Computed values

Calculations on Sr2ScAg3Sn4 (P-4m2) with DFT (r2SCAN) yield a quadrupole coupling size (Sc) of 5.88 MHz and a highest NQR line (Sc) of 1.26 MHz.
With DFT (r2SCAN), we obtain for CaScF5 (C2/c) a quadrupole coupling size (Sc) of 23.2 MHz and a highest NQR line (Sc) of 4.71 MHz.
With DFT (r2SCAN), we obtain for LaMgIn (P-62m, hexagonal) a quadrupole coupling size (Mg) of 1.64 MHz and a highest NQR line (Mg) of 0.487 MHz.
With DFT (r2SCAN), we obtain for Hf3RhPd2Al3 (P-62m, hexagonal) a quadrupole coupling size (Al) of 1.88 MHz and a highest NQR line (Al) of 0.564 MHz.
Calculations on Sc4NiPd (F-43m, cubic) with DFT (r2SCAN) yield a quadrupole coupling size (Pd) of 18.3 MHz and a highest NQR line (Pd) of 5.50 MHz.
Calculations on NaScSnCl6 (P-31c, trigonal) with r2SCAN+rVV10 yield a quadrupole coupling size (Sc) of 0.088 MHz, a highest NQR line (Sc) of 0.019 MHz, a field gradient Vzz (Sn) of 0.47 ×10²¹ V/m², a field gradient's asymmetry (Sn) of 0.00, a field gradient Vzz (Cl) of 8.05 ×10²¹ V/m² and a field gradient's asymmetry (Cl) of 0.60.
With DFT (r2SCAN), we obtain for TiPtGa (P63/mmc, hexagonal) a quadrupole coupling size (Ga) of 41.6 MHz and a highest NQR line (Ga) of 20.8 MHz.
Calculations on La2GeB2O8 (Pbcn, orthorhombic) with DFT (r2SCAN) yield a quadrupole coupling size (Ge) of 25.3 MHz, a highest NQR line (Ge) of 4.21 MHz, a field gradient Vzz (B) of -0.64 ×10²¹ V/m², a field gradient's asymmetry (B) of 0.44, a quadrupole coupling size (B) of 0.630 MHz and a highest NQR line (B) of 0.325 MHz.
With r2SCAN+rVV10, we obtain for Ba2CaLaS4 (P2/m, monoclinic) a quadrupole coupling size (La) of 18.7 MHz and a highest NQR line (La) of 3.95 MHz.
Calculations on Cs2BeSnTe4 (Fddd, orthorhombic) with r2SCAN+rVV10 yield a quadrupole coupling size (Be) of 0.045 MHz, a highest NQR line (Be) of 0.026 MHz, a field gradient Vzz (Sn) of 1.09 ×10²¹ V/m², a field gradient's asymmetry (Sn) of 0.47, a field gradient Vzz (Te) of 46.5 ×10²¹ V/m² and a field gradient's asymmetry (Te) of 0.48.
Calculations on BiGeTe3 (P-31m, trigonal) with r2SCAN+rVV10 yield a quadrupole coupling size (Ge) of 20.8 MHz, a highest NQR line (Ge) of 3.46 MHz, a field gradient Vzz (Te) of 37.4 ×10²¹ V/m² and a field gradient's asymmetry (Te) of 0.23.
Calculations on Cs6Au2OBr2 (C2/m, monoclinic) with r2SCAN+rVV10 yield a quadrupole coupling size (Br) of 9.32 MHz and a highest NQR line (Br) of 4.75 MHz.
With r2SCAN+rVV10, we obtain for BaMgSiSe4 (P21/m, monoclinic) a quadrupole coupling size (Mg) of 5.62 MHz, a highest NQR line (Mg) of 1.58 MHz, a field gradient Vzz (Si) of -1.09 ×10²¹ V/m² and a field gradient's asymmetry (Si) of 0.78.
With DFT (r2SCAN), we obtain for KMoSbO5 (P21/c) a quadrupole coupling size (Mo) of 1.41 MHz, a highest NQR line (Mo) of 0.387 MHz, a field gradient Vzz (Sb) of -38.7 ×10²¹ V/m², a field gradient's asymmetry (Sb) of 0.58, a quadrupole coupling size (Sb) of 508 MHz and a highest NQR line (Sb) of 144 MHz.
Calculations on ZnNi2TeO6 (Pnnm, orthorhombic) with r2SCAN+U yield a quadrupole coupling size (Ni) of 3.84 MHz, a highest NQR line (Ni) of 1.96 MHz, a field gradient Vzz (Te) of 12.9 ×10²¹ V/m² and a field gradient's asymmetry (Te) of 0.13.
Calculations on SrMnPoO6 (P312) with DFT (r2SCAN) yield a quadrupole coupling size (Mn) of 2.73 MHz, a highest NQR line (Mn) of 0.814 MHz, a field gradient Vzz (Po) of 10.9 ×10²¹ V/m², a field gradient's asymmetry (Po) of 0.04, a field gradient Vzz (O) of 9.76 ×10²¹ V/m² and a field gradient's asymmetry (O) of 0.90.
With r2SCAN+U, we obtain for MnVP2O7 (C2, monoclinic) a quadrupole coupling size (V) of 1.62 MHz, a highest NQR line (V) of 0.340 MHz, a field gradient Vzz (P) of 6.43 ×10²¹ V/m² and a field gradient's asymmetry (P) of 0.09.
With r2SCAN+rVV10, we obtain for Rb2LiAlAs2 (Ibam, orthorhombic) a quadrupole coupling size (Li) of 0.116 MHz, a highest NQR line (Li) of 0.058 MHz, a field gradient Vzz (Al) of -0.187 ×10²¹ V/m², a field gradient's asymmetry (Al) of 0.14, a quadrupole coupling size (Al) of 0.663 MHz and a highest NQR line (Al) of 0.198 MHz.
Calculations on Hf2MnFe (P4/mmm, tetragonal) with DFT (r2SCAN) yield a quadrupole coupling size (Mn) of 2.56 MHz, a highest NQR line (Mn) of 0.769 MHz, a field gradient Vzz (Fe) of -1.12 ×10²¹ V/m² and a field gradient's asymmetry (Fe) of 0.00.
With r2SCAN+rVV10, we obtain for RbTlGeOSeS (C2/m) a quadrupole coupling size (O) of 5.61 MHz, a highest NQR line (O) of 1.50 MHz, a field gradient Vzz (Se) of 34.7 ×10²¹ V/m², a field gradient's asymmetry (Se) of 0.11, a field gradient Vzz (S) of 14.1 ×10²¹ V/m² and a field gradient's asymmetry (S) of 0.30.
Calculations on Cs2KGaSb2 (Ibam, orthorhombic) with r2SCAN+rVV10 yield a quadrupole coupling size (K) of 3.83 MHz, a highest NQR line (K) of 2.15 MHz, a field gradient Vzz (Ga) of -0.56 ×10²¹ V/m², a field gradient's asymmetry (Ga) of 0.84, a quadrupole coupling size (Ga) of 2.32 MHz and a highest NQR line (Ga) of 1.29 MHz.
Calculations on Zr5Co2Pd (I4/mcm, tetragonal) with DFT (r2SCAN) yield a quadrupole coupling size (Pd) of 117 MHz and a highest NQR line (Pd) of 35.2 MHz.
With r2SCAN+rVV10, we obtain for Cu2TaSe4 (P-42m) a quadrupole coupling size (Ta) of 1108 MHz, a highest NQR line (Ta) of 237 MHz, a field gradient Vzz (Se) of -12.3 ×10²¹ V/m² and a field gradient's asymmetry (Se) of 0.17.
With DFT (r2SCAN), we obtain for Hf3Mn2Zn (P4/mmm) a quadrupole coupling size (Zn) of 1.06 MHz and a highest NQR line (Zn) of 0.318 MHz.
Calculations on SrLaCuTe2S (Cmcm, orthorhombic) with r2SCAN+rVV10 yield a quadrupole coupling size (La) of 24.9 MHz, a highest NQR line (La) of 5.31 MHz, a field gradient Vzz (Cu) of 0.79 ×10²¹ V/m², a field gradient's asymmetry (Cu) of 0.67, a quadrupole coupling size (Cu) of 4.19 MHz and a highest NQR line (Cu) of 2.25 MHz.
With DFT (r2SCAN), we obtain for Ca2Ni3GaAs4 (P-4m2, tetragonal) a quadrupole coupling size (Ga) of 10.6 MHz and a highest NQR line (Ga) of 5.32 MHz.
With DFT (r2SCAN), we obtain for ZrCo2Pt (P4/mmm, tetragonal) a quadrupole coupling size (Co) of 47.5 MHz and a highest NQR line (Co) of 10.1 MHz.
With DFT (r2SCAN), we obtain for scheelite-type PbWO4 (I41/a) a quadrupole coupling size (O) of 1.40 MHz and a highest NQR line (O) of 0.370 MHz.
Calculations on La2PdGa3 (P63/mmc, hexagonal) with DFT (r2SCAN) yield a quadrupole coupling size (Pd) of 21.3 MHz, a highest NQR line (Pd) of 6.39 MHz, a field gradient Vzz (Ga) of 5.81 ×10²¹ V/m², a field gradient's asymmetry (Ga) of 0.86, a quadrupole coupling size (Ga) of 24.0 MHz and a highest NQR line (Ga) of 13.4 MHz.
Calculations on NiPt2Cu2 (C2/m) with DFT (r2SCAN) yield a quadrupole coupling size (Cu) of 6.08 MHz and a highest NQR line (Cu) of 3.04 MHz.
Calculations on La3AlTiS7 (P63, hexagonal) with DFT (r2SCAN) yield a quadrupole coupling size (Al) of 0.632 MHz, a highest NQR line (Al) of 0.183 MHz, a field gradient Vzz (Ti) of -2.30 ×10²¹ V/m², a field gradient's asymmetry (Ti) of 0.52, a quadrupole coupling size (Ti) of 13.7 MHz and a highest NQR line (Ti) of 2.85 MHz.
With DFT (r2SCAN), we obtain for SrCu2O3 (Cmmm) a quadrupole coupling size (Cu) of 13.6 MHz and a highest NQR line (Cu) of 7.17 MHz.